PET-MAD-S 1.6 (machine-learned potential) run on orthorhombic Cs2AgTaSe4 in Fddd finished: shear modulus (Hill average) = 8.39 GPa, Young's modulus (Hill average) = 21.34 GPa, highest zone-centre vibration of the computed cell = 278.8 cm⁻¹, Poisson's ratio (Hill average) = 0.272, longitudinal speed of sound in a polycrystal = 2.301 km/s, transverse speed of sound in a polycrystal = 1.288 km/s
DFT (PBEsol) run on GaAl2P2As in Imm2 finished: shear modulus (Hill average) = 45.26 GPa, Young's modulus (Hill average) = 114.5 GPa, Poisson's ratio (Hill average) = 0.264, Vickers hardness (empirical estimate) = 6.835 GPa, longitudinal speed of sound in a polycrystal = 6.440 km/s
MACE-MPA-0+D3(BJ) (machine-learned potential) run on BaVZnF6 in P312 finished: shear modulus (Hill average) = 18.51 GPa, Young's modulus (Hill average) = 50.39 GPa, elastic constant C11 = 92.86 GPa, elastic constant C12 = 56.95 GPa, elastic constant C13 = 47.02 GPa, elastic constant C33 = 69.12 GPa
MACE-MPA-0 (machine-learned potential) run on Sr3PdAs4 in Immm finished: shear modulus (Hill average) = 24.14 GPa, Young's modulus (Hill average) = 61.49 GPa, Poisson's ratio (Hill average) = 0.274, longitudinal speed of sound in a polycrystal = 3.912 km/s, transverse speed of sound in a polycrystal = 2.184 km/s, elastic Debye temperature = 240.0 K
DFT (PBEsol) run on monoclinic Ge6S5Se in C2/m finished: shear modulus (Hill average) = 50.75 GPa, Young's modulus (Hill average) = 122.9 GPa, Poisson's ratio (Hill average) = 0.211, longitudinal speed of sound in a polycrystal = 5.366 km/s, transverse speed of sound in a polycrystal = 3.248 km/s, elastic Debye temperature = 397.7 K
MACE-MPA-0 (machine-learned potential) run on tetragonal WGeSi in I4mm finished: shear modulus (Hill average) = 149.7 GPa, Young's modulus (Hill average) = 364.1 GPa, Poisson's ratio (Hill average) = 0.216, longitudinal speed of sound in a polycrystal = 6.149 km/s, transverse speed of sound in a polycrystal = 3.702 km/s, elastic Debye temperature = 500.8 K
N12 run on cubic Cs2NaLuI6 in Fm-3m finished: shear modulus (Hill average) = 6.37 GPa, Young's modulus (Hill average) = 16.28 GPa, elastic constant C11 = 24.77 GPa, elastic constant C12 = 5.98 GPa, elastic constant C44 = 4.89 GPa
PET-OMat-S (machine-learned potential) run on ZnSc4C2S in P-6m2 finished: shear modulus (Hill average) = 53.02 GPa, Young's modulus (Hill average) = 130.7 GPa, elastic constant C11 = 188.6 GPa, elastic constant C12 = 46.41 GPa, elastic constant C13 = 37.21 GPa, elastic constant C33 = 127.2 GPa
MACE-MPA-0+D3(BJ) (machine-learned potential) run on SrLiBi in P63/mmc finished: shear modulus (Hill average) = 28.14 GPa, Young's modulus (Hill average) = 66.56 GPa, elastic constant C11 = 81.36 GPa, elastic constant C12 = 13.34 GPa, elastic constant C13 = 22.37 GPa, elastic constant C33 = 44.18 GPa
PET-OMat-S (machine-learned potential) run on orthorhombic BAl3P3As in Pmm2 finished: shear modulus (Hill average) = 50.94 GPa, Young's modulus (Hill average) = 128.5 GPa, Poisson's ratio (Hill average) = 0.261, Vickers hardness (empirical estimate) = 7.692 GPa, longitudinal speed of sound in a polycrystal = 7.450 km/s, transverse speed of sound in a polycrystal = 4.236 km/s
DFT (PBEsol) run on K2SnHfTe2Se2 in P2/m finished: shear modulus (Hill average) = 20.82 GPa, Young's modulus (Hill average) = 51.64 GPa, highest zone-centre vibration of the computed cell = 168.8 cm⁻¹, energy of mixing from K2SnHfSe4 and K2SnHfTe4 in the P2/m structure = 27.46 meV/atom, Poisson's ratio (Hill average) = 0.240, longitudinal speed of sound in a polycrystal = 3.373 km/s
SevenNet-l3i5 (machine-learned potential) run on cubic ScZrRh2 in Fm-3m finished: shear modulus (Hill average) = 14.65 GPa, Young's modulus (Hill average) = 42.60 GPa, elastic constant C11 = 158.5 GPa, elastic constant C12 = 152.8 GPa, elastic constant C44 = 36.37 GPa, Poisson's ratio (Hill average) = 0.454
PET-MAD-S 1.6 (machine-learned potential) run on orthorhombic BaCa2F6 in Immm finished: shear modulus (Hill average) = 30.44 GPa, Young's modulus (Hill average) = 80.43 GPa, Poisson's ratio (Hill average) = 0.321, longitudinal speed of sound in a polycrystal = 5.407 km/s, transverse speed of sound in a polycrystal = 2.777 km/s, elastic Debye temperature = 371.4 K
PET-OMAD-S (machine-learned potential) run on Hg2AgAlTe4 in I-42m finished: shear modulus (Hill average) = 14.47 GPa, Young's modulus (Hill average) = 39.15 GPa, elastic constant C11 = 56.86 GPa, elastic constant C12 = 39.13 GPa, elastic constant C13 = 38.15 GPa, elastic constant C33 = 53.72 GPa
PET-OMAD-S (machine-learned potential) run on cubic Y3ScS4 in Pm-3m finished: shear modulus (Hill average) = 43.52 GPa, Young's modulus (Hill average) = 114.2 GPa, highest zone-centre vibration of the computed cell = 321.3 cm⁻¹, energy of mixing from YS and ScS in the Fm-3m structure = 26.21 meV/atom, Poisson's ratio (Hill average) = 0.311, longitudinal speed of sound in a polycrystal = 5.845 km/s
DFT (PBEsol) run on trigonal ScCu3Al2O6 in P-3m1 finished: shear modulus (Hill average) = 64.22 GPa, Young's modulus (Hill average) = 170.7 GPa, elastic constant C11 = 247.2 GPa, elastic constant C12 = 78.62 GPa, elastic constant C13 = 105.8 GPa